Compound, System, Theory, Remark, Result
a shorted capacitor of polar (Pca21) ZrO2 (111) between Ru(0001) electrodes, "6 cation planes thick, hcp Ru strained to fit the film, abrupt single-domain model, polarization counted from cubic fluorite, polarized from bottom to top, with one O vacancy just above cation plane 4 from the bottom (by its place in the cubic fluorite), on a site that is threefold in the bulk, one per 46 Å², neutral cell", r2SCAN+rVV10, not checked against measurements, distance from the vacancy to the nearest Zr atom after relaxation 2.13 Å; distance from the vacancy to the nearest O atom after relaxation 2.38 Å
polar o-phase (Pca21) Hf₀.₅Zr₀.₅O₂ (111) layer between two grounded Pt (111) contacts, "6 cation planes thick, ordered alloy, fcc Pt strained to fit the film, abrupt single-domain model, polarization counted from cubic fluorite, polarized from bottom to top, with one O vacancy just above cation plane 4 from the bottom (by its place in the cubic fluorite), on a site that is threefold in the bulk, one per 45 Å², neutral cell", r2SCAN+rVV10, not checked against measurements; an electrode reconstructed; the defect may be spread over several sites, distance from the vacancy to the nearest Zr atom after relaxation 2.10 Å; distance from the vacancy to the nearest O atom after relaxation 1.62 Å; distance from the vacancy to the nearest Hf atom after relaxation 2.32 Å